MnAsS4 in C2/m, freestanding sheet, 2 layers / rVV10 / vacuum work function: 5.84 eV
NbWMo3 in I4mm, (100) surface, 9.5 Å film / DFT (r2SCAN) / surface energy: 3.62 J/m²
PtGaGe in F-43m, substitutional Au on the Pt site (Au_{Pt}), 1 in 8 / DFT (LDA) (remark: doubtful: it includes the strain energy of another functional's geometry) / ΔE_sub: 0.97 eV
Se in Pm-3m, substitutional Br impurity (Br_{Se}), 1 in 32 / DFT (r2SCAN) / ΔE_sub: 0.09 eV
Ge2Bi2Se5 in P-3m1 / hybrid DFT (HSE06) / calculated lowest direct bandgap: 0.803 eV
Pt2CuZn in P4/mmm, substitutional Pd on the Cu site (Pd_{Cu}), 1 in 8 / BLYP (remark: doubtful: it includes the strain energy of another functional's geometry) / ΔE_sub: 0.38 eV
InGaAl8As8Sb2 in Pm / optPBE-vdW / mean atomic volume: 25.6 Å^3/atom
HfTi2Al4 in I4/mmm, (101) face, 8.3 Å film / HISS (remark: doubtful: it includes the strain energy of another functional's geometry) / surface energy: 1.95 J/m²
La2Sc in R32, (10-10) surface, 7.1 Å film / DFT-PBEsol / vacuum work function: 2.86 eV
SmCo2Si2 in I4/mmm, (101) surface, 7.2 Å film / MACE-MPA-0 (machine-learned potential) / surface energy: 1.84 J/m²
Lu2ScAlO6 in C2/m, substitutional Zr on the Sc site (Zr_{Sc}), 1 in 4 / TASK / total spin magnetic moment of the cell: 1 μ_B / largest single-site spin moment (m_max): 0.545 μ_B
Li3BaTa4O12 in Im-3, neutral Ta-on-Li antisite defect (Ta_{Li}), 40-atom cell / DFT (r2SCAN) / average outward displacement of the defect's nearest neighbors: -0.206 Å / maximum host-atom displacement Δr_max: 0.208 Å
Mg3Y3PdCu2 in P-62m, (10-10) surface, 6.4 Å film / DFT-PBEsol / surface energy: 1.26 J/m²
Tl4InBr5 in I4/m, (110) face, 14.6 Å film / r2SCAN+SOC / ionization potential: 5.25 eV
TaW2Mo in Pmmm / DFT (r2SCAN) / DOS near E_F (about ±0.4 eV): 0.430 states/eV per atom
ordered Ga0.4Al0.6P0.2As0.8 in Imm2, neutral Al-on-As antisite defect (Al_{As}) (site 2 of 4), 30-atom cell, from the pure elements / MACE-MPA-0 (machine-learned potential) / energy of formation: 2.06 eV
Ti2WNb2C5 in R3m, substitutional Sn on the Nb site (Sn_{Nb}) (site 2 of 2), 1 in 8 / r2SCAN+SOC / ΔE_sub: 5.87 eV
CdSbI in P21/m, sheet, 1 layer / HISS+SOC / calculated band-gap energy: 1.19 eV
ordered Ag2Te0.5Se1.5S in Cm / SG4 / formation enthalpy: 0.04 eV per atom
YSc2Al6 in P6/mmm / PET-OMat-S (machine-learned potential) / lowest zone-center optical phonon frequency (negative if imaginary): 139.8 cm^-1
AcAt3 in P63/m, (0001) face, 9.8 Å film / hybrid DFT (HSE06) / ionization potential: 6.17 eV
Ti2GaC MAX phase, substitutional Cu on the Ga site (Cu_{Ga}), 25% Cu / r2SCAN+SOC / DOS near E_F (about ±0.4 eV): 0.476 states/eV per atom
GaAl4PAs4 in Imm2 / DFT (r2SCAN) / mean atomic volume: 22.4 Å^3/atom
CrAs2 in Cmc21, (010) face, 5.7 Å film / MS-B86bl / largest single-site spin moment (m_max): 3.186 μ_B
Ti5Co4Cu in P4/mmm / PET-OMat-S (machine-learned potential) / lowest zone-center optical phonon frequency (negative if imaginary): 58.34 cm^-1
Ti5Fe4Ga in P4/mmm, (101) face, 5.7 Å film / SevenNet-0 (machine-learned potential) / surface energy: 2.15 J/m²
Au4Cu in I4/mmm / PET-MAD-S 1.6 (machine-learned potential) / mean atomic volume: 16.5 Å^3/atom
Rh2Pt3 in I4/mmm, (110) surface, 3.9 Å film / hybrid DFT (HSE06) / calculated band-gap energy: 0.00 eV
ordered Hf0.5Ti0.5W7 in Cmmm, neutral W vacancy defect (Vac_{W}) (site 3 of 6), 32-atom cell, from the pure elements / DFT (r2SCAN) / energy of formation: 3.30 eV
Zr4CoNi in I422, neutral Ni vacancy, 24-atom cell / r2SCAN+rVV10 / DOS near E_F (about ±0.4 eV): 1.178 states/eV per atom
CoNiSi2 in Pmc21, (010) face, 5.8 Å film / DFT-PBEsol / calculated band-gap energy: 0.00 eV
VMoSb4 in Cm / DFT-PBEsol / DOS near E_F (about ±0.4 eV): 0.523 states/eV per atom